Calculated properties

PBEsol (partly with r2SCAN force constants) + T-matrix and Boltzmann transport gives an Au interstitial defect in cubic indium(III) phosphide (F-43m) ([defect] = 1×10²⁰ cm⁻³, q = +1, ignoring scattering from mobile carriers) (remark: the same calculation in r2SCAN missed its lab check on dopants that give free carriers; the defect's scattering is probably a little low; rough, as an atom is too loosely held to be harmonic) a phonon thermal conductivity at 300 K with mean free paths limited to 20 nm by boundary scattering of 2.87 W/m·K, a phonon thermal conductivity at 300 K with mean free paths limited to 100 nm by boundary scattering of 5.03 W/m·K and a phonon thermal conductivity at 300 K with mean free paths limited to 1000 nm by boundary scattering of 7.61 W/m·K.

rev-vdW-DF2 gives a stack of MoSe2, MoSe2 and WSe2 (bottom to top) in AbA BaB CbC stacking (stacking order: bottom → top, anions: uppercase, in-plane lattices: strained to match) (remark: not checked against measurements; sensitive to the choice of valence shells) a binding energy per interface between layers of 22.78 meV Å⁻².

RPBE on rescaled r2SCAN geometries gives Br migration by the interstitial mechanism in IrAl (Pm-3m) (remark: not checked against measurements; the real crystal is probably full of vacancies, unlike this ideal one; the small cell strains the interstitial, raising its energy; the small cell strains the saddle, raising its energy; the path seems to pass a lower site, so the real barrier is higher) a 3D migration energy barrier Em without zero-point correction of 0.94 eV and a migration energy Em for three-dimensional diffusion including r2SCAN ZPE of 0.93 eV.

r2SCAN on HSE06 geometries predicts that Ni on La's site in hexagonal La2O3 (P-3m1) (charge +1, spin 2, about Cs symmetry, nucleus: Ni with 4 O at 1.86 to 1.93 Å, part of the defect and with the most spin) (remark: not checked against measurements; a lower, rearranged state exists) has a ⁶¹Ni quadrupole coupling constant of -29.6 MHz.

LC-ωPBE gives germanium dangling bond with two Ge neighbors and one O neighbor, near the interface between Ge(001) and Al2O3 (0.9 Å into the Ge from interface 1, the upper (001) face of Ge against Al2O3, total charge 0, reaction: Ge• + HF → Ge-F + H) (remark: one path at one site in one model; the released atom ends up bonded, not free; the products have a lower arrangement; not checked against measurements) a reverse energy barrier of 1.24 eV.

DFT (r2SCAN) predicts that an O atom (bonded to 1 In, 1 Ga and 1 Zn; 3.31 Å from the defect) at an O vacancy holding two H (charge +2; as one H on metal and a hydroxyl; the missing O was bonded to 2 In and 2 Zn; nearest metals In at 1.9 Å, Zn at 2.1 Å, Zn at 2.2 Å, Ga at 3.1 Å and In at 3.2 Å) in amorphous In-Ga-Zn oxide (In:Ga:Zn = 1:1:4) (remark: such values missed their lab check; a learned potential made the glass) has a ¹⁷O quadrupole coupling constant (C_Q) of 2.53 MHz and a quadrupolar asymmetry of 0.16.

rev-vdW-DF2 gives the elementary reaction Al(CH3)3(ads) + ZrCl4(ads) → Al(CH3)3Cl(ads) + ZrCl3(ads) on the Al-terminated (110) surface of ZrAl3 (D0_23) (remark: this method missed its lab check) an activation barrier with respect to the separately adsorbed reactants of 1.67 eV.

finite-field PBEsol predicts that those unreacted O-H bonds that were held in place (4 per cell) around the step O-H* + InMe3 → O-InMe2* + CH4 on hydroxylated (-111)-oriented monoclinic HfO2 surface with 2.3 × 10¹⁴ terminal and 2.3 × 10¹⁴ bridging OH per cm² (cell area 1.3 nm²) (remark: not checked against measurements; another conformer than in r2SCAN+rVV10; noisy force constants; the product may have lower forms; each bond is taken as a local mode) has a total integrated IR intensity of their stretching bands after the step (out-of-plane polarization) of 75 km/mol.

r2SCAN+rVV10//rev-vdW-DF2 gives the reaction HCOOH* → HCOO* + H* on Pt(111) (remark: not checked against measurements) a ΔrE for separately adsorbed species of -0.30 eV.

rev-vdW-DF2 predicts that C on S's site beside C on S's site in the same plane in free-standing monolayer 2H-WS2 (remark: not checked against measurements) has a formation energy when neutral (from graphite and α-S) of 7.26 eV.

harmonic transition-state theory on RPBE//rev-vdW-DF2 predicts that the splitting of surface-bound SiH2Cl2 into adsorbed SiH2Cl and one chlorine adatom on the silicon-terminated (110) face of Mo3Si precovered with 14.8 fluorine atoms per square nanometer (surface cell area 1.35 nm²) (remark: the layer has a lower arrangement that the search missed; the surface itself rearranges; counts from the reactant's rearranged layer; the top may be too high, as its layer is in a higher form than the reactant's; may include a further rebuilding of the surface) has a log10 of the reactive sticking coefficient at 300 °C, neglecting site blocking by the layer of -35.8.

r2SCAN+rVV10 predicts that a freestanding (100)-oriented antipolar Pbca Hf0.5Zr0.5O2 thin film with a thickness of 6 cation layers (10.0 x 5.2 x 5.1 Å reference cell for hkl, interleaved Hf and Zr planes, top and bottom surfaces each with 3 H2O adsorbed per 27 Å² cell) (remark: not checked against measurements) has an interlayer separation Δz between cation planes 1 and 2 (plane 1 at the surface, two-face average) of 2.302 Å, an interlayer separation Δz between cation planes 2 and 3 (plane 1 at the surface, two-face average) of 2.696 Å and an interlayer separation Δz between cation planes 3 and 4 (plane 1 at the surface, two-face average) of 2.313 Å.

r2SCAN + T-matrix and Boltzmann transport predicts that In on Zn's site in zinc-blende ZnSe (F-43m) (charge +1, no free-carrier scattering) (remark: this method missed its lab check on dopants that give free carriers; the defect's scattering is probably a little low) has a κ_lat(300 K) at a defect concentration of 1×10¹⁷ cm⁻³ of 18.2 W/m·K, a phonon thermal conductivity at 300 K and a defect density of 1 × 10¹⁸ cm⁻³ of 18.2 W/m·K, a lattice heat conductivity for 1 × 10¹⁹ defects per cubic centimeter at 300 K of 17.9 W/m·K, a lattice thermal conductivity at 300 K for a defect concentration of 1 × 10²⁰ cm⁻³ of 15.8 W/m·K and a kL (300 K, defect conc. 1e21 cm⁻³) of 9.62 W/m·K.

r2SCAN ΔSCF on r2SCAN+rVV10 geometries gives a surface O atom (bonded to H, and to Si of the adsorbate; donating an H bond to O; 0.2 Å above the adsorbate-free surface's top heavy atom) beside reacted SiH2Cl2 (split into Cl2H2OSi (with OH from the slab, with no bond to the surface) and H (on Ge)) on Ge(100)-2×1 surface saturated with H–Ge–Ge–OH dimers, all oriented the same way within a row (adsorbed at a surface density of 0.78 × 10¹⁴ per cm²) (remark: its lab check passed, but had no case like this; other products may be lower) an O 1s core ionization energy (relative to the vacuum level of the surface with no adsorbate, calibrated using one experimental peak) of 536.89 eV.

harmonic transition-state theory on RPBE//rev-vdW-DF2 predicts that the WSi2(112) surface reaction WCl6* → WCl5* + Cl* (tetragonal structure, Si-terminated slab, 6.4 at./nm² of preadsorbed Cl) (surface cell area 1.24 nm²) (remark: the layer has a lower arrangement that the search missed; the barrier may be too high, as the path starts above the reactants' lowest state; the surface itself rearranges; the layer rearranges into a higher form than its reference, and a lower one may exist; may include a further rebuilding of the surface; any barrier to entering the layer is left out; may be too fast, as any rise to the separated fragments isn't counted) has a log10 of the reactive sticking coefficient at 300 °C, neglecting site blocking by the layer of -16.6.

HISS predicts that a Re-on-W substitution in 2H-tungsten diselenide (P63/mmc) (total magnetic moment 1 μB for q = 0 and 0 μB for q = -1) (remark: a lower electronic state was found; such barriers missed their lab check, and real ones can be far lower) has a classical barrier to electron trapping by the defect in charge state 0, from configuration-coordinate curves of 0.01 eV, a non-radiative electron-capture barrier by Marcus theory, starting from charge state 0 of 0.01 eV and a Marcus barrier for hole capture in charge state -1 of 1.53 eV.